With rev-vdW-DF2, we obtain for Ru(Me-amd)2(CO)2 adsorbed on Ru(10-15) precovered with 5.9 Al per nm² (1.69 nm² cell, Me-amd: N,N'-dimethylacetamidinate) a r_max(Ru–N), adsorbate-internal bonds of 2.46 Å, a r_max(C–N), adsorbate-internal bonds of 1.48 Å, a r_max(Ru–C), adsorbate-internal bonds of 2.29 Å, a carbon–carbon bond length in the adsorbate of 1.50 Å and a r_max(C–O), adsorbate-internal bonds of 1.27 Å.